DFT results

We ran r2SCAN on the (11-20) facet of ZnAgZr (P6_3/mmc, no. 194) and found that its surface energy σ is 1.61 J/m2.